Crystal	Symmetry	Theory	G-modulus [GPa]	Young's modulus E [GPa]	lab value
Dy2O3	R-3c	r2SCAN	67	176	Dy2O3 (Ia-3): shear modulus = 65 GPa (ceramic, 298 K, extrapolated to zero porosity), Young's modulus = 160 GPa (ceramic)